Within rev-vdW-DF2, Rh(CH₂CHCHCH₂)(a) → Rh(a) + CH₂CHCHCH₂(a) on the (111) face of rhodium (remark: the saddle has no imaginary mode on a rigid slab) is found to have a d(Rh–C) at the transition state for the bond being cleaved of 2.43 Å, a q_ads(TS), net Bader charge of -0.17 e and a zero-point energy correction to the forward activation energy of -0.06 eV.